DFT results

[rev-vdW-DF2] MoO(NH2)Cl2* on the Mo/N-terminated β-Mo2N(001) surface: shortest Mo-Mo bond length at the adsorbate/surface interface = 2.78 Å, smallest bond length between Cl of the adsorbate and Mo of the surface = 2.48 Å, smallest bond length between N of the adsorbate and Mo of the surface = 2.12 Å, smallest bond length between O of the adsorbate and Mo of the surface = 2.02 Å, maximum Mo-Cl bond length within the adsorbate = 2.48 Å, intra-adsorbate Mo–N bond length = 2.11 Å
[rev-vdW-DF2] MoOCl4 adsorbate on the clean (110) surface of molybdenum, coverage 0.89 per nm², reacted: split into MoOCl (on Mo) and 3 × Cl (on Mo), 3 Mo-Cl bonds opened: shortest Mo–Mo adsorbate–surface bond = 2.39 Å